Simulation summary

Ni$_{6}$Si$_{2}$Ge [P$\bar{6}$] by GGA-PBEsol (remark: doubtful: the k-mesh, or the interpolation on it, may be too coarse) → length of lattice vector a 6.369 angstrom, lattice parameter c 2.819 angstrom, maximum first-shell bond length around nickel 2.819 angstrom
InGa2AlO6 [Cm], +0.5% biaxial strain in the (001) plane by GGA-PBEsol → length of lattice vector a 12.57 angstrom, b-axis lattice constant 3.128 angstrom, lattice parameter c 5.856 angstrom, calculated density 5.575 g/cm³, mean nearest-neighbor separation 1.859 angstrom, shortest center-to-vertex distance in the In coordination polyhedron 2.092 angstrom